Simulation summary

O-covered Mo(110) (2×1, 0.5 ML, threefold hollows), band of the in-plane vibration of H bonded to three Mo (the lower in wavenumber of 2 such; one mode per cell) at the reacting site after the step H2S → SH* + H* (H2S dissociates at a bond to H), cell area 1.1 nm² | PBEsol (remark: such values missed their lab check in r2SCAN+rVV10; the product may have lower forms) | ω_harm: 746 cm^-1
bare Ru(0001), band of the rock of CH3 bonded to Al (2 modes per cell) at the reacting site before the step AlMe2* → AlMe* + Me* (earlier: AlMe3 monomer dissociates at its bond to Me), 1.0 nm² cell | PBEsol (remark: such values missed their lab check in r2SCAN+rVV10; one Me had left the Al atom beforehand, which the equation doesn't show; other bonds also changed, which the equation doesn't show) | intensity-weighted band center in the harmonic approximation: 602 cm^-1
a-InGaZnO4 terminated by OH at an areal density of 6.9 nm⁻², band of the O-H stretch of OH bonded to Ga and In (one mode per cell) at the reacting site after the step O-H* + O-SiH2(NEt2)* → (O)2SiH2* + HNEt2 (earlier: SiH2(NEt2)2 binds at O-H and loses NEt2 as HNEt2), cell area 1.2 nm² | r2SCAN+rVV10 (remark: such values missed their lab check in r2SCAN+rVV10; one small patch, and a learned potential made the glass; the product may have lower forms) | ω_harm: 3767 cm^-1 | Morse-estimated fundamental ν01: 3581 cm^-1 | vibrational wavenumber in the harmonic approximation with hydrogen exchanged for deuterium: 2742 cm^-1
α-cristobalite SiO2(101) surface with 4.9 single silanol groups per nm², band of the umbrella of CH3 bonded to Al (4 modes per cell) at the reacting site after the step O-SiMe3* + Al2Me6 → O-Al2Me5* + SiMe4 (earlier: SiMe3(NMe2) binds at O-H and loses NMe2 as HNMe2), cell area 1.6 nm² | rev-vdW-DF2 (remark: such values missed their lab check in r2SCAN+rVV10; the product may have lower forms) | intensity-weighted band center in the harmonic approximation: 1173 cm^-1
saturated GaN(10-10) with one Ga–NH2 bond per topmost Ga and one N–H bond per topmost N, band of the wag of NH2 bonded to Ga (4 modes per cell) at the reacting site before the step N-H* + HfCl4 → N-HfCl3* + HCl, cell area 1.0 nm² | PBEsol | intensity-weighted band center in the harmonic approximation: 698 cm^-1
dimerized Si(100)-(2×1) slab with one Si–NH2 and one Si–H bond per dimer (all Si–NH2 on the same side of the row), band of the Si-N stretch of NH2 bonded to Si (3 modes per cell) at the reacting site before the step N-H* + SiMe3(NMe2) → N-SiMe3* + HNMe2, cell area 1.2 nm² | r2SCAN+rVV10 | intensity-weighted band center in the harmonic approximation: 810 cm^-1 | vibrational wavenumber in the harmonic approximation with hydrogen exchanged for deuterium: 770 cm^-1
Ir(111), with a quarter layer of O in fcc hollows (2×2), band of the skeletal bend at C bonded to three C and Ru (mixed with the Ru-C stretch of CH bonded to two C and Ru; the 4th highest in wavenumber of 4 such; one mode per cell) at the reacting site after the step Ru(EtCp)2 → C14H17Ru* + H* (Ru(EtCp)2 dissociates at a C-H bond of an ethyl's CH3), 1.0 nm² cell | rev-vdW-DF2 (remark: such values missed their lab check in r2SCAN+rVV10; the product may have lower forms) | ω_harm: 322 cm^-1
hydroxylated α-Al2O3(0001) slab bearing 15.3 bridging OH per square nanometer of surface, gain peak (mostly the wag of CH2 bonded to two C) in the infrared difference spectrum (after less before, reacting groups only, field normal to the surface, 20 cm-1 line width) of the step O-H* + Ru(EtCp)2 → O-Ru(EtCp)* + EtCpH, cell area 1.4 nm² | r2SCAN+rVV10 (remark: such values missed their lab check in r2SCAN+rVV10; the product may have lower forms) | ω_harm: 1329 cm^-1
β-Si3N4(0001) with 6.0 NH2 and 6.0 NH per nm², band of the bend of CH bonded to two C (mixed with the C-C stretch of CH bonded to two C; the 2nd highest in wavenumber of 9 such; one mode per cell) at the reacting site after the step N-H* + SiPh(OMe)3 → N-SiPh(OMe)2* + MeOH, 1.5 nm² cell | PBEsol (remark: such values missed their lab check in r2SCAN+rVV10; the product may have lower forms) | ω_harm: 1413 cm^-1
saturated AlN(10-10) with one Al–NH2 bond per topmost Al and one N–H bond per topmost N, band of the antisymmetric N-H stretch of hydrogen-bonded NH2 bonded to Al (one mode per cell) at the reacting site before the step N-H* + N-Hf(NH2)3* → (N)2Hf(NH2)2* + NH3 (earlier: HfCl4 binds at N-H and loses Cl as HCl, then NH3 replaces the grafted group's Cl with NH2, releasing HCl (three times)), cell area 0.9 nm² | rev-vdW-DF2 | ω_harm: 3417 cm^-1
bixbyite diindium trioxide (Ia-3), Si–O defect pair (Si_{In}–O_{i}), charge -1, C1 symmetry, local vibrational mode: the 3rd highest of 6 found about its light atoms, mainly a stretch of O-Si | r2SCAN (remark: its lab check passed, but had no case like this; further local modes may be missing) | harmonic vibrational wavenumber: 881 cm^-1 | harmonic frequency with the defect's ²⁸Si replaced by ³⁰Si: 871 cm^-1 | harmonic wavenumber after ¹⁶O → ¹⁸O isotopic substitution of one oxygen atom 1.65 Å from the defect's silicon: 852 cm^-1
zinc monoxide, S–vacancy defect pair (SO–VO), charge 0, Cs symmetry, local vibrational mode: the 3rd highest of 3, in a phonon gap | r2SCAN (remark: its lab check passed, but had no case like this) | harmonic vibrational wavenumber: 341 cm^-1 | vibrational frequency in the harmonic approximation with the defect's sulfur-32 replaced by sulfur-34: 334 cm^-1
aminated monoclinic HfO2(001) with 3.8 bridging NH2 and 3.8 bridging OH per nm², band of the rock of NH2 bonded to two Hf (2 modes per cell) at the reacting site before the step N-H* + MoO2Cl2 → N-MoO2Cl* + HCl, cell area 1.1 nm² | rev-vdW-DF2 (remark: such values missed their lab check in r2SCAN+rVV10) | intensity-weighted band center in the harmonic approximation: 574 cm^-1
hafnium zirconate (Pc), O–O defect pair (O_{i}–O_{i}), polar orthorhombic phase, Hf and Zr in alternate (001) planes, charge +2, at a 3-fold site of O, C1 symmetry, local vibrational mode: the 2nd highest of 3, mainly a stretch of O-O | r2SCAN (remark: its lab check passed, but had no case like this; the structure may be metastable in r2SCAN) | harmonic vibrational wavenumber: 905 cm^-1 | harmonic wavenumber for a supercell of 96 lattice sites with single-k-point sampling: 910 cm^-1 | harmonic wavenumber with ¹⁸O in place of ¹⁶O at one nearby O and at the O with the shortest nearest-neighbour distance among the defect's 3: 879 cm^-1 | harmonic wavenumber ν̃ with oxygen-18 substituted for one oxygen-16 atom at a distance of 1.46 Å from the defect's oxygen: 881 cm^-1
gallium monoarsenide, C–vacancy defect pair (CAs–VAs), charge +2, Cs symmetry, local vibrational mode: the highest of 3, mainly a stretch of Ga-C | r2SCAN | harmonic vibrational wavenumber: 629 cm^-1 | harmonic wavenumber for a supercell of 64 lattice sites with single-k-point sampling: 637 cm^-1 | ω_harm (¹²C → ¹³C at the defect's C): 606 cm^-1